At the DFT (PBEsol) level, NaLi2LaSb2 (space group P-3m1) shows a Voigt–Reuss–Hill shear modulus of 33.20 GPa, a VRH Young's modulus of 78.55 GPa, a single-crystal elastic constant C11 of 92.00 GPa, a single-crystal elastic constant C12 of 17.64 GPa and a single-crystal elastic constant C13 of 21.20 GPa.
At the SevenNet-l3i5 (machine-learned potential) level, CaPd$_7$ (space group Fm$\bar{3}$m, #225) shows a Voigt–Reuss–Hill shear modulus of 40.72 GPa, a VRH Young's modulus of 111.5 GPa, a single-crystal elastic constant C11 of 168.6 GPa, a single-crystal elastic constant C12 of 127.6 GPa, a single-crystal elastic constant C44 of 64.30 GPa and a polycrystalline Poisson's ratio ν (Hill average) of 0.368.
At the PET-MAD-S 1.6 (machine-learned potential) level, Ga2SbN2As (space group P3m1) shows a Voigt–Reuss–Hill shear modulus of 24.63 GPa, a VRH Young's modulus of 67.37 GPa, a single-crystal elastic constant C11 of 122.9 GPa, a single-crystal elastic constant C12 of 98.67 GPa, a single-crystal elastic constant C13 of 46.91 GPa and a single-crystal elastic constant C33 of 138.1 GPa.
According to DFT (PBEsol), SiSeS (space group I2$_1$2$_1$2$_1$, #24) has a Voigt–Reuss–Hill shear modulus of 17.36 GPa, a VRH Young's modulus of 42.22 GPa, a maximum zone-centre phonon frequency ω$_{max}$ of the modelled cell of 526.0 1/cm, a mixing enthalpy with respect to I$\bar{4}$2d SiS$_2$ and I$\bar{4}$2d SiSe$_2$ of 6.411 meV/atom, a polycrystalline Poisson's ratio ν (Hill average) of 0.216 and a polycrystalline longitudinal sound velocity of 3.829 km s⁻¹.
According to MACE-MPA-0 (machine-learned potential), BaPt$_2$Zn$_4$ (space group I4/mmm, #139) has a Voigt–Reuss–Hill shear modulus of 27.90 GPa, a VRH Young's modulus of 75.87 GPa, a single-crystal elastic constant C11 of 132.5 GPa, a single-crystal elastic constant C12 of 87.09 GPa, a single-crystal elastic constant C13 of 41.14 GPa and a single-crystal elastic constant C33 of 208.8 GPa.
According to PET-OMat-S (machine-learned potential), ZrNbSn$_2$Sb$_2$ (space group P4mm, #99) has a Voigt–Reuss–Hill shear modulus of 55.97 GPa, a VRH Young's modulus of 140.2 GPa, a single-crystal elastic constant C11 of 141.0 GPa, a single-crystal elastic constant C12 of 89.55 GPa, a single-crystal elastic constant C13 of 48.87 GPa and a single-crystal elastic constant C33 of 191.1 GPa.
According to MACE-MPA-0 (machine-learned potential), HgPt3Al8 (space group Pm-3m) has a Voigt–Reuss–Hill shear modulus of 39.90 GPa, a VRH Young's modulus of 105.9 GPa, a single-crystal elastic constant C11 of 141.8 GPa, a single-crystal elastic constant C12 of 82.36 GPa, a single-crystal elastic constant C44 of 48.58 GPa and a polycrystalline Poisson's ratio ν (Hill average) of 0.327.
At the PET-OMat-S (machine-learned potential) level, LaAu$_2$Sn$_2$ (space group P2$_1$/m, #11) shows a Voigt–Reuss–Hill shear modulus of 17.63 GPa, a VRH Young's modulus of 49.06 GPa, a polycrystalline Poisson's ratio ν (Hill average) of 0.391, a polycrystalline longitudinal sound velocity of 3.108 km s⁻¹, a transverse wave speed c$_T$ in a polycrystalline solid of 1.314 km s⁻¹ and an elastic-constant Debye temperature T$_D$ of 151.2 K.
At the DFT (PBEsol) level, NaInO2 (space group R-3m) shows a Voigt–Reuss–Hill shear modulus of 58.32 GPa, a VRH Young's modulus of 146.2 GPa, a single-crystal elastic constant C11 of 221.8 GPa, a single-crystal elastic constant C12 of 74.73 GPa and a single-crystal elastic constant C13 of 44.78 GPa.
At the DFT (PBEsol) level, AgScSnS$_4$ (space group Imma, #74) shows a Voigt–Reuss–Hill shear modulus of 23.28 GPa, a VRH Young's modulus of 63.23 GPa, a polycrystalline Poisson's ratio ν (Hill average) of 0.358, a polycrystalline longitudinal sound velocity of 4.901 km s⁻¹, a transverse wave speed c$_T$ in a polycrystalline solid of 2.304 km s⁻¹ and an elastic-constant Debye temperature T$_D$ of 277.1 K.
At the PBEsol+D3(BJ) level, Ba$_2$ZnSn (space group Fm$\bar{3}$m, #225) shows a Voigt–Reuss–Hill shear modulus of 18.80 GPa, a VRH Young's modulus of 47.27 GPa, a single-crystal elastic constant C11 of 48.23 GPa, a single-crystal elastic constant C12 of 24.62 GPa, a single-crystal elastic constant C44 of 25.68 GPa and a polycrystalline Poisson's ratio ν (Hill average) of 0.258.
At the MACE-MPA-0 (machine-learned potential) level, ScAu$_2$AgGa$_2$ (space group P$\bar{3}$m1, #164) shows a Voigt–Reuss–Hill shear modulus of 24.89 GPa, a VRH Young's modulus of 68.15 GPa, a single-crystal elastic constant C11 of 158.9 GPa, a single-crystal elastic constant C12 of 93.61 GPa, a single-crystal elastic constant C13 of 54.34 GPa and a single-crystal elastic constant C33 of 99.64 GPa.